Calculated properties

Compound  System  Functional  Remark  Result
the reaction CH3CH2CHC* → CH3CHCHC* + H* on Mo/Si-terminated tetragonal MoSi2(110)  -  r2SCAN+rVV10//rev-vdW-DF2  the same calculation in rev-vdW-DF2 missed its lab check  activation barrier from the adsorbed reactant 0.57 eV
CH₃CH₂I* → C₂H₅* + I* on Ir(111) precovered with 7.8 CO/nm²  A = 1.03 nm²  optB88-vdW//rev-vdW-DF2  the same calculation in rev-vdW-DF2 missed its lab check on clean surfaces' barriers; the layer rearranges into a higher form than its reference, and a lower one may exist; the barrier may be too high, as the path starts above the reactants' lowest state; further bonds break past the saddle  activation barrier from the adsorbed reactant 0.87 eV; reverse activation barrier from the separately adsorbed products 1.52 eV
dissociation of adsorbed CH₂NH into CHNH* and H* on Al-terminated Ni₂Al₃(10-11)  -  RPBE//rev-vdW-DF2  -  activation barrier from the adsorbed reactant 0.78 eV; energy of the transition state relative to the gas-phase reactant -1.25 eV
reaction MoCp(CO)2(NO)* → Mo(CO)2(NO)* + (Cp)* on Mo(111)  -  optB88-vdW//rev-vdW-DF2  the same calculation in rev-vdW-DF2 missed its lab check; an adsorbate's ring lies on the surface, and has nearly left its metal; it probably has a faster way to split  activation barrier from the adsorbed reactant 0.71 eV
the reaction SiHCl3* → SiHCl2* + Cl* on Si-terminated TaSi2(10-12) precovered with 7.9 CH3 per nm²  1.53 nm² cell  optB88-vdW//rev-vdW-DF2  the same calculation in rev-vdW-DF2 missed its lab check on clean surfaces' barriers; the surface itself rearranges; the layer has a lower arrangement that the search missed; the barrier may be too high, as the path starts above the reactants' lowest state; the layer rearranges into a higher form than its reference, and a lower one may exist; the barrier may be too low, as DFT didn't follow the whole path  activation barrier from the adsorbed reactant 1.81 eV
elementary step *Ti(CH₃)Cl₃ → *Ti(CH₃)Cl₂ + *Cl on Si-terminated C54-TiSi₂(111) in the presence of 3.7 preadsorbed N(CH₃)₂ per nm²  A = 1.36 nm²  optB88-vdW//rev-vdW-DF2  the same calculation in rev-vdW-DF2 missed its lab check on clean surfaces' barriers; the barrier may be far too high, as the path may not begin at the reactant's lowest pose; the saddle has no imaginary mode on a rigid slab; the surface itself rearranges; the layer rearranges into a higher form than its reference, and a lower one may exist  activation barrier from the adsorbed reactant 1.36 eV; energy of the transition state relative to the gas-phase reactant 0.62 eV
the reaction Al(Me-amd)(C2H5)2* → Al(Me-amd)(C2H5)* + C2H5* on Al-terminated NiAl(100)  Me-amd: N,N'-dimethylacetamidinate  RPBE//rev-vdW-DF2  a bond is so stretched that an adsorbate may be little more than its pieces  activation barrier from the adsorbed reactant 0.45 eV
NH₃* → NH₂* + H* on Ru(0001) precovered with 2.9 CH₂CHCH₂/nm²  A = 1.02 nm²  optB88-vdW//rev-vdW-DF2  the same calculation in rev-vdW-DF2 missed its lab check on clean surfaces' barriers  activation barrier from the adsorbed reactant 1.08 eV; reverse activation barrier from the separately adsorbed products 1.45 eV; energy of the transition state less that on the clean surface, both relative to the gas 0.27 eV
reaction Co(acac)2* → Co(CH3C(O)CHC(CH2)O)(acac)* + H* on Co/Si-terminated CoSi(100) precovered with 14.1 Si per nm²  1.56 nm² cell, acac: acetylacetonate  r2SCAN+rVV10//rev-vdW-DF2  the same calculation in rev-vdW-DF2 missed its lab check on clean surfaces' barriers; the surface itself rearranges; an adsorbed state may be short-lived; the slab's lower magnetic state isn't used; may be bound too weakly, as this method favours another spin  activation barrier from the adsorbed reactant 1.18 eV
N(CH₃)₃* → CH₃N(CH₂)CH₃* + H* step on a θ-CuAl₂(101) slab with mixed Al/Cu termination  -  r2SCAN+rVV10//rev-vdW-DF2  the same calculation in rev-vdW-DF2 missed its lab check  activation barrier from the adsorbed reactant 1.48 eV; energy of the transition state relative to the gas-phase reactant 0.23 eV
adsorbed CH₂CHCHCCH₂ → adsorbed CH₂CCHCCH₂ + adsorbed H on η2-CuAl(001) with Al/Cu termination, lattice axes labelled so that b < c < a  -  r2SCAN+rVV10//rev-vdW-DF2  the same calculation in rev-vdW-DF2 missed its lab check  activation barrier from the adsorbed reactant 1.51 eV; energy of the transition state relative to the gas-phase reactant -1.11 eV
the reaction SiH3Cl* → SiH3* + Cl* on Si-terminated PtSi(011) (axes b < a < c) precovered with 5.1 F per nm²  1.58 nm² cell  r2SCAN+rVV10//rev-vdW-DF2  the same calculation in rev-vdW-DF2 missed its lab check on clean surfaces' barriers  activation barrier from the adsorbed reactant 1.46 eV; energy of the transition state relative to the gas-phase reactant 1.05 eV; energy of the transition state less that on the clean surface, both relative to the gas 0.97 eV
the reaction W(CH3)(CH)* → W(CH3)* + CH* on W(110)  -  RPBE//rev-vdW-DF2  -  activation barrier from the adsorbed reactant 0.60 eV
the reaction Ti(N(CH3)2)2Cl2* → Ti(N(CH3)2)Cl2* + N(CH3)2* on Al-terminated γ-TiAl(110) precovered with 6.6 H per nm²  1.37 nm² cell  r2SCAN+rVV10//rev-vdW-DF2  the same calculation in rev-vdW-DF2 missed its lab check on clean surfaces' barriers; the energy of spin polarization is rev-vdW-DF2's; the layer rearranges into a lower form than its reference; counts from the reactant's rearranged layer; the slab's lower magnetic state isn't used  activation barrier from the adsorbed reactant 0.91 eV
CH₃CCHC(CH₃)O* → CH₃C(O)CHCCH₂* + H* on Al/Ru-terminated RuAl(110)  -  optB88-vdW//rev-vdW-DF2  the same calculation in rev-vdW-DF2 missed its lab check  activation barrier from the adsorbed reactant 0.36 eV
the reaction (CH3)2NNH2* → N(CH3)2* + NH2* on Rh(111) precovered with 2.5 Me-amd per nm²  1.57 nm² cell, Me-amd: N,N'-dimethylacetamidinate  optB88-vdW//rev-vdW-DF2  the same calculation in rev-vdW-DF2 missed its lab check on clean surfaces' barriers  activation barrier from the adsorbed reactant 0.33 eV
the reaction HfHCpCl* → HfCpCl* + H* on Hf/N-terminated HfN(100)  -  rev-vdW-DF2  this method missed its lab check  activation barrier from the adsorbed reactant 1.00 eV
*Co(CO)₄ decomposition to *Co(CO)₃ + *CO over the Si-terminated (111) facet of CoSi₂ already covered by 5.4 I adatoms per nm²  A = 1.12 nm²  RPBE//rev-vdW-DF2  the barrier may be too high, as the path starts above the reactants' lowest state; the reactant is unbound in this method, so this means little  activation barrier from the adsorbed reactant 0.63 eV
the reaction SiH2CH3* → SiHCH3* + H* on Si/Ti-terminated Ti5Si3(0001)  -  RPBE//rev-vdW-DF2  the program warned about an electronic state  activation barrier from the adsorbed reactant 0.83 eV
the reaction SiCl4* → SiCl3* + Cl* on Si-terminated NbSi2(10-12) precovered with 6.5 Br per nm²  1.53 nm² cell  RPBE//rev-vdW-DF2  the surface itself rearranges; the layer rearranges into a higher form than its reference, and a lower one may exist; DFT didn't follow the whole path; the reactant is unbound in this method, so this means little  activation barrier from the adsorbed reactant 3.78 eV
the reaction HF* → F* + H* on Si-terminated IrSi(011) (axes b < a < c) precovered with 10.2 F per nm²  1.57 nm² cell  rev-vdW-DF2  this method missed its lab check on clean surfaces' barriers; the surface itself rearranges; the layer rearranges into a lower form than its reference; an adsorbed state may be short-lived; the layer has a lower arrangement that the search missed; counts from the reactant's rearranged layer; the search may have missed a lower arrangement of the layer; may include a further rebuilding of the surface  activation barrier from the adsorbed reactant 0.79 eV
the reaction SiH3N(CH3)2* → N(CH3)2* + SiH3* on Si-terminated Mo3Si(110) precovered with 3.7 N(CH3)2 per nm²  1.35 nm² cell  rev-vdW-DF2  this method missed its lab check on clean surfaces' barriers; the layer rearranges into a higher form than its reference, and a lower one may exist; the search may have missed a lower arrangement of the layer  activation barrier from the adsorbed reactant 1.39 eV; energy of the transition state less that on the clean surface, both relative to the gas 0.82 eV
the reaction CH3CH(CH3)O* → CH3C(CH3)O* + H* on Co(0001)  -  optB88-vdW//rev-vdW-DF2  the same calculation in rev-vdW-DF2 missed its lab check  activation barrier from the adsorbed reactant 0.98 eV
*SiF₂N(CH₃)₂ → *N(CH₃)₂ + *SiF₂ on the Si-terminated (110) facet of Mo₅Si₃  -  RPBE//rev-vdW-DF2  -  activation barrier from the adsorbed reactant 0.52 eV
the reaction AlCl3* → AlCl2* + Cl* on Al-terminated D023-ZrAl3(110)  -  r2SCAN+rVV10//rev-vdW-DF2  the same calculation in rev-vdW-DF2 missed its lab check  activation barrier from the adsorbed reactant 0.19 eV; energy of the transition state relative to the gas-phase reactant -2.12 eV
the reaction Ni(CH2CHCH2)(Cp)* → Ni(CH2CHCH)(Cp)* + H* on Ni/Si-terminated NiSi(111) precovered with 1.9 (Cp) per nm²  1.54 nm² cell  optB88-vdW//rev-vdW-DF2  the same calculation in rev-vdW-DF2 missed its lab check on clean surfaces' barriers  activation barrier from the adsorbed reactant 0.88 eV; energy of the transition state relative to the gas-phase reactant -1.28 eV
Al(N(CH₃)₂)2(Cp)* → Al(N(CH₃)₂)(Cp)* + N(CH₃)₂* on the Al/Rh-terminated RhAl(110) surface  -  rev-vdW-DF2  this method missed its lab check; an adsorbate's ring lies on the surface, and has nearly left its metal  activation barrier from the adsorbed reactant 0.86 eV